Simulation summary

CH2NH2(ads) → CH2(ads) + NH2(ads) on η2-phase CuAl(001), Al/Cu-terminated, Miller indices referred to axes b < c < a / r²SCAN+rVV10//rev-vdW-DF2 (remark: the same calculation in rev-vdW-DF2 missed its lab check) / E_TS − E_IS, with the adsorbed reactant as initial state: 1.65 eV
reaction Rh(EtCp)(cod)* → Rh(cyclo[CH2CH2CHCHCH2CHCHCH])(EtCp)* + H* on Rh(211), cod: 1,5-cyclooctadiene / RPBE//rev-vdW-DF2 (remark: an adsorbate's ring lies on the surface, and has nearly left its metal; the reactant is unbound in this method, so this means little) / E_TS − E_IS, with the adsorbed reactant as initial state: 0.51 eV
reaction MoCp(CO)2(NO)* → MoCp(CO)2* + NO* on Mo(111) / rev-vdW-DF2 (remark: this method missed its lab check; an adsorbate's ring lies on the surface, and has nearly left its metal; it probably has a faster way to split) / E_TS − E_IS, with the adsorbed reactant as initial state: 0.07 eV
CH3C(CH2)2NH2* dissociation to CH3C(CH)(CH2)NH2* + H* at the (111) surface of platinum / rev-vdW-DF2 (remark: this method missed its lab check) / E_TS − E_IS, with the adsorbed reactant as initial state: 1.27 eV
the reaction AlH3Cl* → AlH2Cl* + H* on Al/Ru-terminated RuAl(110) / rev-vdW-DF2 (remark: this method missed its lab check) / E_TS − E_IS, with the adsorbed reactant as initial state: 0.02 eV
AlH3Cl* → AlH2Cl* + H* on the Al-terminated NiAl(100) surface / RPBE//rev-vdW-DF2 / E_TS − E_IS, with the adsorbed reactant as initial state: 0.46 eV
reaction Ni(CH2CHCH2)(Cp)* → Ni(cyclo[CCHCHCHCH])(CH2CHCH2)* + H* on Ni/Si-terminated NiSi(111) precovered with 2.6 H per nm², simulation cell of 1.16 nm² in the surface plane / optB88-vdW//rev-vdW-DF2 (remark: the same calculation in rev-vdW-DF2 missed its lab check on clean surfaces' barriers; the layer rearranges into a higher form than its reference, and a lower one may exist) / E_TS − E_IS, with the adsorbed reactant as initial state: 1.01 eV / TS energy shift, covered minus clean surface, gas-referenced: 0.54 eV
the reaction IrF6* → IrF5* + F* on Al/Ir-terminated IrAl(110) precovered with 2.9 CH3CH(CH2)CH3 per nm², 1.02 nm² cell / RPBE//rev-vdW-DF2 / E_TS − E_IS, with the adsorbed reactant as initial state: 0.16 eV
reaction CH* → C* + H* on Al/Cu-terminated θ-CuAl2(101) / r²SCAN+rVV10//rev-vdW-DF2 (remark: the same calculation in rev-vdW-DF2 missed its lab check) / E_TS − E_IS, with the adsorbed reactant as initial state: 1.44 eV
reaction Ru(dmpd)2* → Ru(dmpd)* + dmpd* on Ru(0001) precovered with 3.8 NH per nm², 1.59 nm² cell, dmpd: 2,4-dimethylpentadienyl / RPBE//rev-vdW-DF2 (remark: the path may rise further; only an estimate, as no saddle converged; the reactant is unbound in this method, so this means little) / E_TS − E_IS, with the adsorbed reactant as initial state: 0.72 eV
decomposition of surface-bound Ir(cyclo-CCHCHCHCH)(CO)2 to adsorbed Ir(CO)2 and adsorbed cyclo-CCHCHCHCH on iridium (100) / optB88-vdW//rev-vdW-DF2 (remark: the same calculation in rev-vdW-DF2 missed its lab check; an adsorbate's ring lies on the surface, and has nearly left its metal) / E_TS − E_IS, with the adsorbed reactant as initial state: 0.73 eV
the reaction PtCl2(CO)2* → PtCl2(CO)* + CO* on Si-terminated PtSi(011) (axes b < a < c) precovered with 15.8 Si per nm², 1.58 nm² cell / rev-vdW-DF2 (remark: this method missed its lab check on clean surfaces' barriers; the surface itself rearranges; an adsorbed state may be short-lived; the search may have missed a lower arrangement of the layer; only an estimate, as no saddle converged) / E_TS − E_IS, with the adsorbed reactant as initial state: 0.47 eV